Within optB86b-vdW on r²SCAN geometries, Ru in solid solution in ZrC (zirconium carbide) in Fm-3m (Δμi ≤ 0 and vacancy E_f ≥ 0 as the only bounds on the rich limits, no limits from other compounds) (remark: the same calculation in r2SCAN missed its lab check; this route is in doubt) is found to have an equilibrium activation energy Q for diffusion via Zr vacancies in the Zr-rich limit, measured from its lowest-energy site of 10.42 eV and an activation energy for Zr-vacancy-mediated diffusion at equilibrium under C-rich conditions, referenced to the most stable site of 9.23 eV. Within r²SCAN + T-matrix and Boltzmann transport, C-site Pb in 3C-SiC (neutral charge state, defect density 1×10²⁰ cm⁻³) (remark: this method missed its lab check) is found to have a lattice thermal conductivity suppression (1 − κL/κL,0) at 300 K of 70 % and an extra thermal resistivity at T = 300 K of 4.7 m K/kW. An O atom (bonded to 3 Ga; 3.29 Å from the defect) at an O vacancy holding one H (charge +1; as H on metal; the missing O was bonded to 1 Ga and 2 Zn; nearest metals Zn at 2.1 Å, Ga at 2.2 Å, Zn at 2.5 Å, Zn at 3.3 Å and Ga at 3.8 Å) in InGaZnO4 in a low-density amorphous state at 5.53 g/cm³ was studied in r2SCAN (remark: not checked against measurements; a learned potential made the glass; includes a lasting rearrangement of the glass; without the cell's charged background, about 0.2 eV higher per unit of positive charge; with the core hole its sign may differ), where its initial-state ΔBE(O 1s) vs. the O mean in the defect-free film equals -0.18 eV and its ΔEB(O 1s, initial state) with respect to the same site in the defect-free cell equals -0.03 eV. Within optB88-vdW//r²SCAN+rVV10, the reaction Mo(PhEt)2 → Mo(PhEt)* + PhEt* (Mo(PhEt)2 = bis(ethylbenzene)molybdenum) at a full inhibitor layer of 3-hexyne (bound by hexyne → C6H9* + ½ H2; 3.3 per nm²) on clean molybdenum (110) surface (1.54 nm² supercell) (remark: not checked against measurements; a surface atom is drawn up, over an unknown barrier; from a constrained structure, not a true saddle; its electronic state is in doubt; the inhibitors move aside, over an unknown barrier) is found to have an Ea from the adsorbed state of 8.86 eV. Within harmonic transition-state theory on RPBE//rev-vdW-DF2, the reaction cyclo[CH2CH2CH2CH2CH2CH2CHCH]* → cyclo[CH2CH2CH2CHCH2CH2CHCH]* + H* on Si-terminated PtSi(011) (axes b < a < c) is found to have a log10 k_fwd (s⁻¹) at 200 °C of -14.1, a log10 k_fwd (s⁻¹) at 300 °C of -9.4, a log10 k_fwd (s⁻¹) at 400 °C of -6.1, a log10 of the reverse rate coefficient in s⁻¹ per surface site at 300 °C, for unit coverages of the reacting species of -6.4 and a log10 of the fraction of gas-phase collisions with the surface that lead to reaction at 300 °C of -20.4. gas-phase ligand exchange between MoF6 and AlI3 to form MoF5I and AlFI2 was studied in ωB97X-D3(BJ), where its first reactant's reacting Mo–F bond length equals 1.82 Å, its Mayer bond order of the reacting Mo-F bond in the first reactant equals 0.97, its Hirshfeld atomic charge on molybdenum in reactant 1 equals 1.15 e, its r(Al-I) for the reacting bond of reactant 2 equals 2.43 Å, its Mayer bond order of the reacting Al-I bond in the second reactant equals 1.29 and its q_Hirshfeld(Al) in reactant 2 equals 0.35 e. Within r²SCAN on r²SCAN+rVV10 geometries, an F atom (bonded to Hf; one of 4 alike) of intact adsorbed HfF4 on SiO2(101) (α-cristobalite, single SiOH: 4.9 nm⁻²) (θ = 0.61 nm⁻²) is found to have a F Bader charge (ground state) of -0.69 e, a Bader atomic charge q(F) in the core-hole final state, hole charge counted of 0.06 e, a Bader electrons gained by the adsorbate upon core-hole creation (overestimates the charge transfer) of 0.11 and a difference between the highest and lowest initial-state F 1s shifts of like atoms of 0.23 eV. An O atom (bonded to 1 In, 1 Ga and 2 Zn; 3.95 Å from the defect) at interstitial H (charge +1; as a hydroxyl; nearest metals Zn at 2.5 Å, Zn at 2.5 Å, In at 2.7 Å, Zn at 2.7 Å and In at 3.0 Å) in amorphous In-Ga-Zn oxide (In:Ga:Zn = 2:1:3) was studied in r2SCAN (remark: such values missed their lab check; a learned potential made the glass), where its ¹⁷O NMR quadrupolar coupling parameter C_Q equals -2.41 MHz and its electric field gradient asymmetry parameter equals 0.60. Within ωB97M-V/SMD//B3LYP-D4 with no outer waters, the aqueous conversion of [Mg(NH2OH)(OH)(H2O)4]⁺ (octahedral, singlet, ligand bound by 1 amine N, protonated at O on N) to [Mg(NH2OH)(OH)(H2O)3]⁺ (trigonal bipyramidal, singlet, ligand bound by 1 O on N, protonated at amine N) (balanced by liquid water; ligand, in any protonation state: hydroxylamine) (remark: not checked against measurements) is found to have a standard free energy change ΔG° at 25 °C of 20.0 kJ/mol. Slip by 1/2[1-10] on (111) in InAs in F-43m (in the shuffle set) was studied in PBEsol on r²SCAN geometries (remark: not checked against measurements), where its unstable stacking fault energy γ_usf with relaxation only normal to the slip plane equals 744 mJ/m². Within PBE0-D3(BJ), the gas-phase reaction Sb(iBu)Cl2 → SbCl2 + iBu is found to have an interatomic distance from antimony to the carbon atom of the leaving ligand in the reactant of 2.152 Å, a total WMBO to the leaving ligand of 0.92, a relaxed stretching force constant of the bond being broken of 200 N/m, a net Bader charge on the leaving group in the reactant of -0.27 e and an unrelaxed electronic dissociation energy of 274 kJ/mol. Within r²SCAN+rVV10 with PBEsol's Born charges and ε∞, a SrTiO3-based perovskite alloy with 1 Zn on the Ti sublattice and 2 La on the Sr sublattice per 4 formula units (lowest-energy config. found, stress = 0, SG P1, pseudocubic a ≤ b ≤ c, single domain, 0 K, const. strain) (remark: this method missed its lab check; the cell is polar, so this may be a frozen ferroelectric's response; omits the quantum motion that keeps real SrTiO3 non-polar) is found to have a secant permittivity along a between ±1 MV/cm of 109, a change in a-axis polarization from 0 to 1 MV/cm for the field polarity with the smaller response of 9.23 μC cm⁻², a dielectric energy density under 1 MV/cm applied in the less polarizable sense along a of 3.95 J/cm³, an induced polarization P_ind (1 MV/cm, E ∥ a, softer sense) of 9.88 μC cm⁻² and a Wst (1 MV/cm, E ∥ a, softer sense) of 4.27 J/cm³.